formula & symmetry & case & functional & remark & result \\
\hline
ZnHfS$_2$O & Cc, #9 & - & PBEsol & doubtful: the cell and its end members may not have kept one structure & energy of mixing from ZnHfO3 and ZnHfS3 in the R3c structure -5.951 meV/atom \\
ordered SrNiSi$_{2.5}$Ge$_{0.5}$ & Amm2, #38 & at a pressure of 2 GPa & HSE06 & - & calculated band gap 0.00 eV \\
MnFe$_7$ & Fm$\bar{3}$m, #225 & in the MnNi$_7$ lattice & HSE03 & - & density of states within about 0.2 eV of the Fermi level 0.482 states/eV per atom; spin polarisation near the Fermi level -55.57 %; largest spin moment on one atom 3.669 μB \\
InGeTe$_2$ & R$\bar{3}$m, #166 & +3% biaxial strain parallel to (0001) & LDA & - & calculated band gap 0.00 eV \\
Zn$_3$S$_2$Te & I$\bar{4}$m2, #119 & +2.4% biaxial strain parallel to (001) & r2SCAN & - & volume 22.7 Å³/atom \\
ZrCu$_2$Cd & Fm$\bar{3}$m, #225 & - & PET-OMAD-S (machine-learned potential) & - & formation energy -0.19 eV/atom \\
InGa3P3As & Amm2 & -0.5% uniaxial strain along [001] & PBEsol & - & volume 22.0 Å³/atom \\
TaRu5 & Amm2 & - & HSE06 & - & calculated band gap 0.00 eV \\
ordered ScTe$_{0.5}$S$_{0.5}$ & P6$_3$/mmc, #194 & - & BEEF-vdW & - & calculated band gap 0.00 eV \\
ordered Zn$_{0.25}$Cd$_{0.75}$Te$_{0.75}$S$_{0.25}$ & Cm, #8 & - & r2SCAN & - & density 5.515 g/cm³; mean distance to the nearest neighbour 2.554 Å; lattice constant a 8.854 Å; lattice constant b 8.907 Å; lattice constant c 7.617 Å; β of the conventional cell 125.0 ° \\
Cs4H4TeS3 & Cm & - & HSE06 & - & calculated band gap 2.31 eV \\
Ti$_4$IrAu & P4/mmm, #123 & - & PBEsol & - & bulk modulus 168 GPa \\
Mg$_2$Al$_2$S$_2$Se$_3$ & P$\bar{3}$m1, #164 & - & rVV10 & - & volume 22.7 Å³/atom \\
Ti$_2$Ru$_3$PtAl$_2$ & P4/mmm, #123 & - & r²SCAN+SOC & - & formation energy -0.92 eV/atom \\
SiC (carborundum) & C2/m, #12 & uniaxially strained by -1.2% along [100] & HSE06 & - & longest distance from Si to its first shell of neighbours 1.916 Å; mean transverse strain 0.158 % \\
SrZnSeO$_5$ & C2/c, #15 & - & HISS & - & calculated smallest direct gap 3.987 eV; hole mass (harmonic mean over directions) 1.921 m_e \\